DFT results

formula & space group & case & functional & modulus of rigidity [GPa] & Young's modulus E [GPa] \\
\hline
ScCr2Si6 & #21 & - & r²SCAN & 110 & 259 \\
LaAuCdAs2 & P2/m & - & r²SCAN+rVV10 & 31 & 82 \\
MgMn2Ir4Zn & #123 & - & r²SCAN & 105 & 270 \\
InAl3Te6 & #8 & - & r²SCAN & 10 & 24 \\
Pb2BrClF2 & #11 & - & r²SCAN & 19 & 50 \\
CsAuBiAs & #36 & - & r²SCAN+rVV10 & 11.3 & 29 \\
L21 Au2HfIn & - & - & r²SCAN & 26 & 74 \\
TaTc3 & #221 & no spin & r²SCAN & 52 & 146 \\
LiRhIn2 & #225 & - & r²SCAN & 41 & 109 \\
Li2CdSiO4 & I-42m & - & r²SCAN & 44 & 113 \\
Cs2PbHgCl6 & #225 & - & r²SCAN+rVV10 & 10 & 28 \\
EuRh5H2 & #65 & - & r²SCAN & 70 & 183 \\
NpTe2 & #129 & - & r²SCAN+rVV10 & 23 & 62 \\
RbLi4Ca2Sb3 & #166 & - & r²SCAN & 19.2 & 46 \\
PbCu2O2 & #15 & - & r²SCAN & 20 & 53 \\
Pr2Co13B4 & #187 & - & PBE & 78 & 206 \\
AuInTe2 & #72 & - & r²SCAN+rVV10 & 13.4 & 33.6 \\
TiFeB & P-62m & - & PBE & 178 & 429 \\
YCu2Si2 & #139 & - & PBE & 73 & 181 \\
Ca3Ni7B2 & #166 & - & r²SCAN & 59 & 152 \\
VRhPt & #65 & - & r²SCAN & 140.4 & 353 \\
NaZrS2 & #166 & - & r²SCAN & 42 & 103 \\
B2 WMo & - & - & PBE & 134 & 347 \\
GdMo4C4 & #87 & - & r²SCAN & 97 & 252 \\
Eu2AgAuSb2 & P-6m2 & - & r²SCAN & 30 & 76 \\
NbGeSb & #129 & - & r²SCAN & 92 & 223 \\
Sc2TiBeC4 & #71 & - & r²SCAN & 146 & 348 \\
Sc2CuHg & #225 & - & r²SCAN & 36 & 96 \\
PrNiGe2 & Cmcm & - & PBE & 48.1 & 123 \\
ZnSi4C3N2 & #36 & - & r²SCAN & 159 & 385 \\
BaMn(BO3)2 & R-3 & - & r²SCAN+rVV10 & 49 & 130 \\
VO(OH) & Pca21 & - & r²SCAN+rVV10 & 95 & 240 \\